Simulation summary

monoclinic Ba2HfZrSn4O14 [C2, #5]
functional: WC
remark: doubtful: it includes the strain energy of another functional's geometry
energy of mixing from BaZrSn2O7 and BaHfSn2O7 in the C2 structure: 0.122 meV/atom